Computed values

| compound | case | method | remark | result |
|---|---|---|---|---|
| aqueous [Ta(C4H3O5)(OH)3]⁻ ion | distorted octahedral, singlet, ligand bound by 1 alcohol O and 2 carboxyl O; ligand, in any protonation state: L-malate | ωB97M-V/SMD//B3LYP-D4 with no outer waters | - | highest occupied molecular orbital (HOMO) energy -9.866 eV; E_LUMO (possibly a diffuse state) 0.811 eV; continuum solvation energy -268.8 kJ/mol; dipole moment about the center of mass 7.75 D |
| [Cu(C6H15NO3)(H2O)]2+ cation in aqueous media | trigonal bipyramidal, doublet, ligand bound by 3 alcohol OH and 1 amine N, protonated at coordinated alcohol O ×3; ligand, in any protonation state: triethanolamine | ωB97M-V/SMD//B3LYP-D4 with no outer waters | a structure keeps a stray imaginary mode | highest occupied molecular orbital (HOMO) energy -10.463 eV; E_LUMO (possibly a diffuse state) -1.304 eV; continuum solvation energy -807.1 kJ/mol; dipole moment about the center of mass 2.76 D |
| [Hg(C2O4)2(H2O)2]2− in water | distorted square pyramidal, singlet, ligand bound by 3 carboxyl O; ligand, in any protonation state: oxalate | ωB97M-V/SMD//B3LYP-D4 with no outer waters | - | highest occupied molecular orbital (HOMO) energy -9.296 eV; E_LUMO (possibly a diffuse state) 0.286 eV; continuum solvation energy -825.0 kJ/mol; dipole moment about the center of mass 18.45 D |
| neutral complex [Pt(C2H4NO2)(OH)(H2O)] in water | square planar, singlet, ligand bound by 1 amine N and 1 carboxyl O; ligand, in any protonation state: glycinate | ωB97M-V/SMD//B3LYP-D4 with no outer waters | - | highest occupied molecular orbital (HOMO) energy -9.021 eV; E_LUMO (possibly a diffuse state) 0.706 eV; continuum solvation energy -144.1 kJ/mol; total dipole μ_tot 7.96 D |
| neutral complex [Te(H3SiO4)(OH)3] in water | seesaw, singlet, ligand bound by 1 O, protonated at O ×3; ligand, in any protonation state: silicate | ωB97M-V/SMD//B3LYP-D4 with no outer waters | - | highest occupied molecular orbital (HOMO) energy -10.707 eV; E_LUMO (possibly a diffuse state) 0.359 eV; continuum solvation energy -117.9 kJ/mol; total dipole μ_tot 3.96 D |
| aqueous [VO(C6H4O2)(OH)2(H2O)]⁻ ion | distorted octahedral, singlet, ligand bound by 2 phenolic O; ligand, in any protonation state: catecholate | ωB97M-V/SMD//B3LYP-D4 with no outer waters | - | highest occupied molecular orbital (HOMO) energy -7.624 eV; E_LUMO (possibly a diffuse state) -0.220 eV; continuum solvation energy -282.6 kJ/mol; dipole moment about the center of mass 10.84 D |
| aqueous [As(C2H4NO2)(OH)3]⁻ | seesaw, singlet, ligand bound by 1 amine N; ligand, in any protonation state: glycinate | ωB97M-V/SMD//B3LYP-D4 with no outer waters | - | highest occupied molecular orbital (HOMO) energy -8.848 eV; E_LUMO (possibly a diffuse state) 1.166 eV; continuum solvation energy -307.9 kJ/mol; dipole moment about the center of mass 14.16 D |
| aqueous [Sc(C6H4O2)2(H2O)2]⁻ ion | distorted octahedral, singlet, ligand bound by 4 phenolic O; ligand, in any protonation state: catecholate | ωB97M-V/SMD//B3LYP-D4 with no outer waters | - | highest occupied molecular orbital (HOMO) energy -7.250 eV; E_LUMO (possibly a diffuse state) 0.651 eV; continuum solvation energy -352.5 kJ/mol; dipole moment about the center of mass 13.45 D |
| [MoO3(C6H5O3)(OH)]2− in water | distorted octahedral, singlet, ligand bound by 1 carbonyl O and 1 phenolic O; ligand, in any protonation state: maltolate | ωB97M-V/SMD//B3LYP-D4 with no outer waters | - | highest occupied molecular orbital (HOMO) energy -7.941 eV; E_LUMO (possibly a diffuse state) 0.762 eV; continuum solvation energy -938.2 kJ/mol; dipole moment about the center of mass 23.16 D |
| aqueous [Au(C2H3O2)2]⁻ ion | linear, singlet, ligand bound by 2 carboxyl O; ligand, in any protonation state: acetate | ωB97M-V/SMD//B3LYP-D4 with no outer waters | - | highest occupied molecular orbital (HOMO) energy -9.232 eV; E_LUMO (possibly a diffuse state) 1.031 eV; continuum solvation energy -232.7 kJ/mol; dipole moment about the center of mass 0.22 D |
| [Hg(C2H3N3)2(H2O)3]2+ cation in aqueous media | distorted square pyramidal, singlet, ligand bound by 2 ring N, protonated at ring N ×2; ligand, in any protonation state: 1,2,4-triazole | ωB97M-V/SMD//B3LYP-D4 with no outer waters | a structure keeps a stray imaginary mode | highest occupied molecular orbital (HOMO) energy -10.996 eV; E_LUMO (possibly a diffuse state) 0.364 eV; continuum solvation energy -783.9 kJ/mol; dipole moment about the center of mass 6.49 D |
| neutral complex [Pt(C2H4NO2)(OH)3(H2O)] in water | octahedral, singlet, ligand bound by 1 amine N and 1 carboxyl O; ligand, in any protonation state: glycinate | ωB97M-V/SMD//B3LYP-D4 with no outer waters | - | highest occupied molecular orbital (HOMO) energy -10.104 eV; E_LUMO (possibly a diffuse state) 0.267 eV; continuum solvation energy -177.1 kJ/mol; total dipole μ_tot 11.66 D |
| aqueous-phase [Ga(C10H8N2)(H2O)4]3+ | octahedral, singlet, ligand bound by 2 ring N; ligand, in any protonation state: 2,2′-bipyridine | ωB97M-V/SMD//B3LYP-D4 with no outer waters | - | highest occupied molecular orbital (HOMO) energy -9.630 eV; E_LUMO (possibly a diffuse state) -0.801 eV; continuum solvation energy -1675.7 kJ/mol; dipole moment about the center of mass 16.16 D |
| aqueous [Ti(NH2OH)(H2O)5]³⁺ | octahedral, doublet, ligand bound by 1 O on N, protonated at amine N; ligand, in any protonation state: hydroxylamine | ωB97M-V/SMD//B3LYP-D4 with no outer waters | - | highest occupied molecular orbital (HOMO) energy -9.622 eV; E_LUMO (possibly a diffuse state) 0.043 eV; continuum solvation energy -1870.7 kJ/mol; dipole moment about the center of mass 5.99 D |
| neutral complex [Ba(HPO4)(H2O)7] in water | distorted dodecahedral, singlet, ligand bound by 1 phosphoryl O, protonated at phosphoryl O; ligand, in any protonation state: phosphate | ωB97M-V/SMD//B3LYP-D4 with no outer waters | - | highest occupied molecular orbital (HOMO) energy -9.421 eV; E_LUMO (possibly a diffuse state) 0.308 eV; continuum solvation energy -380.4 kJ/mol; total dipole μ_tot 31.59 D |
| aqueous [Pt(SO4)2(H2O)2]²⁻ | square planar, singlet, ligand bound by 2 sulfuryl O; ligand, in any protonation state: sulfate | ωB97M-V/SMD//B3LYP-D4 with no outer waters | - | highest occupied molecular orbital (HOMO) energy -9.326 eV; E_LUMO (possibly a diffuse state) 0.655 eV; continuum solvation energy -863.1 kJ/mol; dipole moment about the center of mass 22.43 D |
| aqueous [TeO(C2HO4)2(OH)3]⁻ | octahedral, singlet, ligand bound by 2 carboxyl O, protonated at carboxyl O ×2; ligand, in any protonation state: oxalate | ωB97M-V/SMD//B3LYP-D4 with no outer waters | - | highest occupied molecular orbital (HOMO) energy -10.595 eV; E_LUMO (possibly a diffuse state) -0.803 eV; continuum solvation energy -280.1 kJ/mol; dipole moment about the center of mass 9.68 D |
| aqueous [Ge(C7H4O3)(OH)3]⁻ ion | trigonal bipyramidal, singlet, ligand bound by 1 carboxyl O and 1 phenolic O; ligand, in any protonation state: salicylate | ωB97M-V/SMD//B3LYP-D4 with no outer waters | - | highest occupied molecular orbital (HOMO) energy -8.638 eV; E_LUMO (possibly a diffuse state) 0.735 eV; continuum solvation energy -260.5 kJ/mol; dipole moment about the center of mass 10.51 D |
| [Ti(C2H5NO2)(OH)(H2O)4]2+ cation in aqueous media | octahedral, doublet, ligand bound by 1 carboxyl O, protonated at amine N; ligand, in any protonation state: glycinate | ωB97M-V/SMD//B3LYP-D4 with no outer waters | - | highest occupied molecular orbital (HOMO) energy -8.576 eV; E_LUMO (possibly a diffuse state) 0.391 eV; continuum solvation energy -901.5 kJ/mol; dipole moment about the center of mass 16.37 D |
| neutral complex [Ce(C3H2O4)2(H2O)4] in water | square antiprismatic, singlet, ligand bound by 4 carboxyl O; ligand, in any protonation state: malonate | ωB97M-V/SMD//B3LYP-D4 with no outer waters | - | highest occupied molecular orbital (HOMO) energy -10.102 eV; E_LUMO (possibly a diffuse state) -1.999 eV; continuum solvation energy -387.6 kJ/mol; total dipole μ_tot 26.88 D |
| neutral complex [Pb(C5H7O2)(OH)] in water | distorted trigonal pyramidal, singlet, ligand bound by 2 carbonyl O; ligand, in any protonation state: acetylacetonate | ωB97M-V/SMD//B3LYP-D4 with no outer waters | - | highest occupied molecular orbital (HOMO) energy -8.759 eV; E_LUMO (possibly a diffuse state) 0.717 eV; continuum solvation energy -87.6 kJ/mol; total dipole μ_tot 4.80 D |